Calculations on a defect pair of N on the O site and an interstitial H atom in hafnium silicate in I4$_{1}$/amd, tetragonal (charge +2, C1 symmetry, local vibrational mode: the highest of 4, mainly a stretch of N-H) with DFT-r2SCAN yield a fraction of the mode's kinetic energy localized on the defect's H atom of 0.94, a fraction of the mode's kinetic energy localized on the defect's N atom of 0.06 and a polar angle θ of the displacement relative to c (defect H) of 61 degrees.
With DFT-r2SCAN, we obtain for a defect pair of C on the O site and a vacancy on the O sublattice in bixbyite indium oxide (charge 0, C1 symmetry, local vibrational mode: the only one found about its light atoms) (remark: the defect has a further local mode, which wasn't calculated) a fraction of the mode's kinetic energy localized on the defect's C atom of 0.92, a fractional contribution to the kinetic energy of the mode from one indium atom located 2.11 Å from the defect carbon of 0.02 and an angle between ⟨100⟩ and the displacement of the defect C atom of 22 degrees.
With DFT-r2SCAN, we obtain for a defect pair of Si on the Hf site and an interstitial N atom in monoclinic hafnium oxide in P2$_{1}$/c, monoclinic (charge +2, C1 symmetry, local vibrational mode: the highest of 4) a fraction of the mode's kinetic energy localized on the defect's N atom of 0.64, a fractional contribution to the kinetic energy of the mode from one oxygen atom located 1.31 Å from the defect nitrogen of 0.21, a fractional contribution to the kinetic energy of the mode from one oxygen atom located 1.32 Å from the defect nitrogen of 0.12 and a fraction of the mode's kinetic energy localized on the defect's Si atom of 0.03.
With DFT-r2SCAN, we obtain for C on Si's site next to N on Si's site in diamond cubic Si in Fd-3m (charge 0, C3v symmetry, local vibrational mode: the 2nd highest of 2, 2-fold degenerate) a fraction of the mode's kinetic energy localized on the defect's N atom of 0.79, a mode KE fraction on one Si at 1.83 Å from defect N (higher of 2 values) of 0.07, a lower of the kinetic energy distribution (KED) fractions for the 2 silicon atoms 1.83 Å from the defect's nitrogen of 0.07 and a kinetic energy fraction of the mode localized on a Si neighbor at 1.84 Å from the defect N of 0.07.